Computed values

[ωB97X-D3(BJ)] gaseous ReO3F⁻, doublet, anion of: fluorotrioxorhenium: Hirshfeld charge q(Re) = 0.62 e, lowest O Hirshfeld atomic charge = -0.44 e, most positive oxygen Hirshfeld atomic charge = -0.43 e, Hirshfeld charge q(F) = -0.32 e, Hirshfeld spin population ρ_spin(Re) = 0.67, minimum O atomic spin population (Hirshfeld) = 0.06